DFT results

## Ba2CdAsBi (space group Cmc21), (110) slab, 13.7 Å film
DFT (PBEsol) results
calculated minimum direct band gap: 0.453 eV

## hexagonal LaH3O3, (0001) slab, 7.6 Å film
DFT (PBEsol) results
calculated minimum direct band gap: 4.381 eV

## Rb2K2CdP2 (space group R-3m)
SG4 results
calculated minimum direct band gap: 0.869 eV

## calcium silver tin sulfide CaAg2SnS4 (space group I-42m)
sX-LDA results
calculated minimum direct band gap: 1.912 eV

## ordered Cd0.5Hg0.5S (space group Pna21), (100) slab, 7.2 Å film
hybrid DFT (HSE06) results
calculated minimum direct band gap: 2.012 eV

## Ba2H3I (space group P-3m1)
HLE16 results
calculated minimum direct band gap: 3.328 eV

## RhSbO4 (space group I41md), (100) slab, 9.8 Å film
HISS+SOC results
remark: doubtful
calculated minimum direct band gap: 1.642 eV

## BaSr2CaSb2O (space group I4mm)
DFT (PBEsol) results
calculated minimum direct band gap: 0.803 eV

## gallium aluminum arsenide GaAl2As3 (space group Cmc21), (110) slab, 12.0 Å film
DFT-LDA results
calculated minimum direct band gap: 1.551 eV

## Hf3S5Te (space group P31m), isolated sheet, 2 layers
r²SCAN+D3(BJ) results
calculated minimum direct band gap: 1.643 eV

## gallium aluminum arsenide Ga2AlAs3 (space group Cc)
hybrid DFT (HSE06) results
calculated minimum direct band gap: 1.718 eV

## LiBaP (space group P63/mmc)
WC results
calculated minimum direct band gap: 0.840 eV

## thallium cadmium antimonide TlCdSb, thin (010)-oriented layer, about 10 Å thick, with In for the outermost Tl
HISS+SOC results
calculated minimum direct band gap: 0.615 eV

## potassium cadmium bismuth chloride KCdBiCl6 (space group P312), (11-20) slab, 6.9 Å film
AM05 results
calculated minimum direct band gap: 3.428 eV

## calcium bismuth fluoride CaBi2F8 (space group I4/mmm)
WC results
calculated minimum direct band gap: 3.886 eV

## sodium gold selenide NaAuSe2 (space group P21/c), (010) slab, 4.2 Å film
HISS results
calculated minimum direct band gap: 2.538 eV